DFT results

According to PET-OMat-S (machine-learned potential), In4TeSe2S (Fmm2) has a V/N of 29.8 Å³/atom.